When In2Ga4NP4As (space group P1) (+0.5% biaxial strain in the (100) plane) is calculated with HSE06 (remark: without LO-TO splitting), the top optical phonon is 544 cm⁻¹.